{"compound": "amorphous InZnO_x (In/Zn = 1/5)", "system": "H atom (neighbours Zn at 1.67 Å (which has 4 O), Zn at 1.73 Å (4 O); nearest O at 2.18 and 2.38 Å) with the most spin in its sphere at interstitial H (charge 0; as H on metal; nearest metals Zn at 1.7 Å, Zn at 1.7 Å, Zn at 2.6 Å, Zn at 2.8 Å and Zn at 2.9 Å)", "method": "LAK on r2SCAN geometries", "remark": "a learned potential made the glass; this form is never the stable one in HSE06", "¹H Fermi contact hyperfine coupling [MHz]": 666, "weakest principal hyperfine coupling to the hydrogen-1 nucleus [MHz]": 665, "¹H A-tensor principal value (middle by absolute value) [MHz]": 666, "principal ¹H hyperfine coupling constant of greatest magnitude [MHz]": 667}
{"compound": "Zn(C2H5)(acac) adsorbed on Mo(110)", "system": "acac: acetylacetonate", "method": "detailed balance with unit sticking on rev-vdW-DF2", "remark": "this method missed its lab check on binding energies; some starts fell apart, so it may be short-lived", "log10 k_des (s⁻¹) at 200 °C": -18.1, "log10 k_des (s⁻¹) at 300 °C": -11.5, "log10 k_des (s⁻¹) at 400 °C": -6.9}
{"compound": "a free-standing (110) film of 8 cation layers cut from monoclinic (P21/c) HfO2", "system": "with 5 H2O taken up on each face per 38 Å² cell", "method": "r2SCAN+rVV10", "remark": "not checked against measurements", "interlayer relaxation between cation layers 1 and 2 relative to the bulk (numbered from the surface, averaged over both faces) [%]": 1.9, "interlayer relaxation between cation layers 2 and 3 relative to the bulk (numbered from the surface, averaged over both faces) [%]": -1.2, "interlayer relaxation between cation layers 3 and 4 relative to the bulk (numbered from the surface, averaged over both faces) [%]": 1.4, "interlayer relaxation between cation layers 4 and 5 relative to the bulk (numbered from the surface, averaged over both faces) [%]": -0.6}
{"compound": "gas-phase reaction InMe3 + H2O → InMe2(OH) + CH4", "method": "CCSD(T)//PBE0-D3(BJ)", "remark": "not checked against measurements; the barrier from the reactants' complex may be much higher", "ΔH^‡ at 298 K for one step, referenced to isolated reactants [kJ mol⁻¹]": 43.9}
{"compound": "dication [Zn(CH4N2S)(H2O)5]²⁺ in water", "system": "octahedral, singlet, ligand bound by 1 S; ligand, in any protonation state: thiourea", "method": "B3LYP-D4/C-PCM with no outer waters", "length of the O–H bond to the most positive H atom [angstrom]": 0.972, "vibrational zero-point energy [kJ mol⁻¹]": 486.0, "coordination number of the Zn center": 6}
{"compound": "interstitial carbon near the 4H-SiC(11-20)/SiO2 interface", "system": "amorphous SiO2 side of interface 1, depth 2.2 Å, bound to 1 O and 1 Si in the +2 charge state, 1 O and 2 Si in the -2 state", "method": "HISS", "remark": "one site in one model; shallow levels aren't counted; includes a wider rearrangement of the stack; the defect moves or rebonds away from this site", "most stable defect charge state at the valence-band edge of 4H-SiC [e]": 2, "equilibrium defect charge with E_F aligned to the bottom of the conduction band of 4H-SiC [e]": 0.00}
{"compound": "amorphous SiO2 with 4.1 OH per nm²", "system": "isopropoxodimethylaluminium adsorbed on a full inhibitor layer of acetic acid (bound by AcOH + OH* → C2H3O2* + H2O; 3.4 per nm²), 1.45 nm² cell", "method": "HSE06-D3(BJ)//r2SCAN+rVV10", "remark": "not checked against measurements; one patch of a glass that a learned potential made; the slab has a lower form", "non-dissociative adsorption energy (negative if bound) [eV]": -1.44}
{"compound": "amorphous InGaO_x (In/Ga = 3/1)", "system": "O atom (neighbours In at 2.11 Å (which has 5 O), In at 2.11 Å (6 O), In at 2.22 Å (6 O)), defect-free quenched configuration #4, spectral broadening 1 eV, measured ZnO peak used as the energy calibration standard", "method": "LAK with a full core hole on r2SCAN geometries", "remark": "such values missed their lab check; a learned potential made the glass", "O K-edge absorption onset at a cross section of 0.25 Mb [eV]": 531.25, "absorption-weighted mean photon energy ⟨E⟩ at the O K edge from 528 to 548 eV [eV]": 537.69, "oxygen K-edge absorption peak energy (1st of 2 peaks) [eV]": 533.3, "O K-edge photoabsorption peak location (no. 2 of 2) [eV]": 538.9}